Calculated properties

ordered SnSe₁.₅Te₀.₅ [Pm], point defect Al_Sn (next to 5 Se and 1 Te), 1 in 8 / HSE06+D3(BJ) / calculated ε(lowest unoccupied) − ε(highest occupied) 0.000 eV
Pd₂Se₃, neutral point defect V_Pd in a sheet, 20-atom cell / HLE16 / calculated ε(lowest unoccupied) − ε(highest occupied) 0.000 eV
Hg3Zn2Te5 [Cm], V substituting for Zn, 1 in 6 / GGA-PBEsol (remark: doubtful: the moment doesn't fit the electron count, so bands are partly filled on this k-mesh) / calculated ε(lowest unoccupied) − ε(highest occupied) 0.000 eV
Hg₃SSe₂ [Cmc2₁] / HSE06 / calculated ε(lowest unoccupied) − ε(highest occupied) 0.145 eV